w-Al₀.₆₆₇Sc₀.₁₆₇Ga₀.₁₆₇N with a 180° domain wall on (112̄0), the armchair inversion boundary, one random arrangement of 240 sites by LDA on r2SCAN+rVV10 geometries (remark: not checked against measurements) => EDW 262 mJ/m², mean domain-wall motion barrier (rigid planar wall, one step) 241 mJ/m²
CH2C(CH2)NC(CH3)NCCH2 adsorbed on Ni-terminated δ-Ni2Si(100) (axes b < a < c) by r2SCAN+rVV10//rev-vdW-DF2 (remark: the same calculation in rev-vdW-DF2 missed its lab check) => formation energy relative to CH₄(g), NH₃(g) and H₂(g) 8.31 eV
cyclo[C(CH2CH3)(SiH3)CHCHCHCH] adsorbed on Ni/Si-terminated NiSi(010) (axes b < a < c) by rev-vdW-DF2 (remark: this method missed its lab check) => adsorption energy E_ads (negative = bound) -2.72 eV, formation energy relative to CH₄(g), SiH₄(g) and H₂(g) 4.50 eV
isolated neutral Cr–Fe atom pair, lowest electronic state found, classical scattering by the repulsive part of the potential, by centre-of-mass energy by scalar-relativistic PBE0 (remark: not checked against measurements) => transport cross section at 100 eV 2.82 Å², transport cross section at 300 eV 1.79 Å², transport cross section at 1000 eV 0.993 Å², transport cross section at 3000 eV 0.520 Å²
a-Ta₂O₅ (4.7 OH/nm²), reaction O-H* + Ru(C6H6)(chd) → O-Ru(chd)(C6H6·H)* (Ru(C6H6)(chd) = (benzene)(1,3-cyclohexadiene)ruthenium), 1.27 nm² cell, gas at 10 Pa by transition-state theory on rev-vdW-DF2//r2SCAN+rVV10 (remark: this method missed its lab check on sticking probabilities; a lower path may exist; one patch of a glass that a learned potential made; the product can fall back, so it assumes a further step that takes 1 s; the slab has a lower form; with estimated vibrations) => log10 of the site-normalized net reaction rate in s⁻¹ at 150 °C, with competing channels neglected -11.6, log10 of the site-normalized net reaction rate in s⁻¹ at 250 °C, with competing channels neglected -12.2, log10 of the site-normalized net reaction rate in s⁻¹ at 350 °C, with competing channels neglected -12.7, log10 of the site-normalized net reaction rate in s⁻¹ at 450 °C, with competing channels neglected -13.0
m-zirconia, complex of a Cl-on-O substitution and the O self-interstitial (Cl_O–Oᵢ), in its lowest form at each charge by DD-r2SCAN (remark: not checked against measurements) => relaxation volume of the defect with charge -1, electron chemical potential at the VBM 8.7 Å3, relaxation volume for q = -1, EF at the CBM 8.4 Å3, strain derivative of the defect formation energy, dE_f/dε, for biaxial tension in the (001) plane, q = -1, EF at the VBM -114 meV/%, slope of defect formation energy vs. tensile strain, uniaxial stress along [100], charge -1, Fermi level at the valence band edge -32 meV/%
Ta(NMe2)5 adsorbed on dried amorphous SiO2, with strained, exposed Si and 1.4 free OH per nm², coverage 0.69 per nm², reacted: split into TaC8H24N4 (on O) and C2H6N (on Si), 1 Ta-N bond opened by rev-vdW-DF2//r2SCAN+rVV10 (remark: the same calculation in r2SCAN+rVV10 missed its lab check; one small patch, and a learned potential made the glass; the surface is metastable, as it has a lower form; other products may be lower) => reaction energy for chemisorption from the gas, with reaction at the surface (negative = exothermic) -3.48 eV
SiH3(NiPr2) adsorbed on bare Mo(110), coverage 0.89 per nm², reacted: split into SiC6H16N (on Mo) and H (on Mo), 1 Si-H bond opened by vdW-DF2 (remark: the same calculation in r2SCAN+rVV10 missed its lab check; other products may be lower) => reaction energy for chemisorption from the gas, with reaction at the surface (negative = exothermic) -2.09 eV
tungsten mononitride (Pm3̄m, #221), Ni-on-N substitution (NiN) by optB86b-vdW on r2SCAN geometries (remark: not checked against measurements) => solution energy of Ni relative to bulk Ni and N₂ 2.97 eV
a-Al₂O₃ (7.2 OH/nm²), reaction SiPh(OMe)3 → SiPh(OMe)2* + OMe* (SiPh(OMe)3 = trimethoxy(phenyl)silane), 2.22 nm² cell by ωB97M-V//r2SCAN+rVV10 (remark: not checked against measurements; a product has no bond to the surface, and might desorb; one patch of a glass that a learned potential made; the slab has a lower form) => adsorbed-product state energy with respect to the isolated reactants -1.20 eV
inward diffusion of H at the Al-terminated γ-TiAl(110) surface, indices of the four-atom cell, 1.5 H atoms/nm², from its most stable site up to 2.15 Å deep to that 2.15 to 4.3 Å deep, no tunneling by BEEF-vdW + harmonic transition-state theory on rescaled rev-vdW-DF2 geometries and vibrations (remark: not checked against measurements) => base-10 logarithm of the rate constant in s⁻¹ at 200 °C 7.4, base-10 logarithm of the rate constant in s⁻¹ at 300 °C 8.3, base-10 logarithm of the rate constant in s⁻¹ at 400 °C 9.0
H2S adsorbed on bare Ru(0001), coverage 0.99 per nm², intact by vdW-DF2 (remark: the same calculation in r2SCAN+rVV10 missed its lab check; at best metastable, as a reacted form is lower in r2SCAN+rVV10) => adsorption energy (negative if bound) -0.48 eV
substitutional nitrogen impurity (N_O) in amorphous Ga₂O₃, at an O site originally bonded to Ga at 1.83 Å, Ga at 1.91 Å, Ga at 1.92 Å, Fermi level at the conduction band minimum, against ½N2 and ½O2 by HSE06 (relaxed in HSE06) (remark: a learned potential made the glass; not checked against measurements, and a related check on crystals missed; one site in one model) => E^f (q = +1) 6.57 eV, E^f (q = 0) 4.46 eV, E^f (q = -1) 3.02 eV
gas-phase electron-impact dissociative ionization e + HCS → CH⁺ + S + 2e by PBE0-D3(BJ)//ωB97X-D3(BJ) (remark: not checked against measurements) => 0 K thermochemical threshold energy 17.16 eV
an interstitial N2 molecule in amorphous InGaZnO4 (cooled at 3 K/ps), at a site beside a void where it rests at charge 0 as an N2 molecule, with N bonded to no metal, and N bonded to no metal, Fermi level at the conduction band minimum, against N2 gas by DFT (r2SCAN) (remark: a learned potential made the glass; not checked against measurements; without dispersion; one site in one model) => E^f (q = 0) 0.76 eV
otherwise H-covered 4H-SiC(000-1), reaction BH3(g) → BH2* + H* (dissociative adsorption) at two neighbouring top atoms (bare C and bare C), 0.98 nm² cell by rev-vdW-DF2//r2SCAN+rVV10 (remark: not checked against measurements) => adsorption energy before reaction (negative if bound) -1.61 eV, reaction energy from separated reactants to product -4.66 eV
gold (Fm3̄m, #225), brittle cleavage along a (111) sheet of In solutes occupying Au lattice sites, 3.39 In per nm² or 1 per 4 primitive cells of the plane, neutral cell, cut between atomic planes 2.38 Å apart by RPBE on rescaled r2SCAN geometries (remark: the same calculation in r2SCAN missed its lab check) => relaxed ΔW_sep per In atom (bulk-to-surface E_seg, negative if embrittling) -0.47 eV, relative change in relaxed cleavage energy compared with the pristine crystal -22.7 %
O-site vacancy in amorphous quaternary In–Ga–Zn–O, In:Ga:Zn = 1:1:4, 156-atom sample no. 1 by r2SCAN + transition-state theory (remark: a learned potential made the glass; not checked against measurements) => log10(D [cm²/s]) (q = +2, T = 100 °C) -22.3, log10(D [cm²/s]) (q = +2, T = 200 °C) -17.9, log10(D [cm²/s]) (q = +2, T = 300 °C) -15.1, log10(D [cm²/s]) (q = +2, T = 400 °C) -13.1
surface reaction N₂H₄* + Cl* ⟶ NH₂NH* + HCl* on the Cu(111) slab by harmonic transition-state theory on r2SCAN+rVV10//rev-vdW-DF2 (remark: the same calculation in rev-vdW-DF2 missed its lab check on barriers; a lower minimum than the products' lies just after the saddle) => log10 of the site-normalized backward rate constant in s⁻¹ at unit coverages, 300 °C 12.0
heavily Ga-doped 4H-SiC (P6_3mc) with 6.25% substitution on the C sublattice (3.0×10²¹ cm⁻³), periodic array of neutral dopants, site beside 4 Si (hexagonal), at the undoped r2SCAN lattice, site symmetry 3m by DFT (r2SCAN) (remark: not checked against measurements; another form is close in energy, and other methods may prefer it) => average bond length around Ga 2.135 Å, shortest nearest-neighbour bond length at the gallium atom 2.130 Å, longest bond distance from Ga to its first coordination shell 2.136 Å, distance of Ga from the ideal lattice position 0.07 Å, average first-nearest-neighbor (1NN) distance at the host site prior to substitution 1.886 Å, average relative lattice constant change expected on relaxing the supercell 1.710 %
scandium trialuminide (Pm3̄m, #221), superlattice intrinsic stacking fault on the (111) plane, with a shift of 1/3[-1-12], under 3% compressive strain along the plane's normal, counting the work against that constant stress by RPBE on r2SCAN geometries (remark: the same calculation in r2SCAN missed its lab check) => fault energy per unit area 142 mJ/m²
Mg- and W-codoped o-ZrO₂ (Pca2₁), Mg at 3.12% and W at 3.12% of the cation sublattice, stress-free, one quasi-random Zr30MgWO64 cell, single domain, axis 1 the long one and 3 along the polarization as counted from fluorite by r2SCAN+rVV10 (remark: not checked against measurements) => piezoelectric coefficient d33 -2.7 pm/V, piezoelectric coefficient d31 -4.2 pm/V, piezoelectric coefficient d32 -3.0 pm/V, piezoelectric coefficient d15 -3.8 pm/V, piezoelectric coefficient d24 8.5 pm/V, thin-film piezoelectric coefficient d33,f along c, substrate-clamped -4.83 pm/V
cyclo[CCHCHCHCH]* on Al/Ir-terminated IrAl(110) by optB88-vdW//rev-vdW-DF2 (remark: the same calculation in rev-vdW-DF2 missed its lab check) => E_f (vs. CH₄(g), H₂(g)) 5.77 eV
a-Si₃N₄ with 4.3 F/nm² and 4.3 NH/nm², reaction Mo(CO)6 → MoC6O6* (in which the surface's Si-N bond parts), 1.16 nm² cell, gas at 10 Pa by transition-state theory on rev-vdW-DF2//r2SCAN+rVV10 (remark: this method missed its lab check on sticking probabilities; its edge-sharing tetrahedra may be unusually reactive; one patch of a glass that a learned potential made; the slab has a lower form; with estimated vibrations) => base-10 logarithm of the unimolecular rate constant from the adsorbed state in s⁻¹ at 250 °C -5.7